| Compound | Symmetry | System | Functional | Result |
|---|---|---|---|---|
| vanadium(III) oxyfluoride | P2<sub>1</sub> | T = 600 K | r2SCAN+U | lattice thermal conductivity 6.5 W/m-K; lattice contribution to thermal conductivity in the isotopically pure limit 6.5 W/m-K; lattice contribution to the thermal conductivity with 100 nm grains 5.4 W/m-K; lattice thermal diffusivity 1.9 mm²/s; C<sub>V</sub> 3.51 MJ/(m³ K); heat-capacity-weighted mean anharmonic linewidth relative to frequency (%) 2.6 |
| Dy2TiO5 | Pnma | - | r2SCAN | atomic volume 13.3 Å^3/atom |
| SrY2Se3 | P-3m1 | - | r2SCAN | λ 0.48; percentage of the electron-phonon coupling constant λ from the three lowest branches 40 %; SC transition temperature (Tc) 0.75 K; T<sub>c</sub>^aniso 1.0 K; Tc (McMillan) 0.84 K; Allen-Dynes superconducting critical temperature 0.86 K |
| Mg6MnSe8 | Fm-3m | at 300 K | r2SCAN | wavenumber below which modes carry 50% of the heat in a polycrystal with 100 nm grains 71 1/cm; wavenumber below which modes carry 90% of the heat in a polycrystal with 100 nm grains 157 1/cm |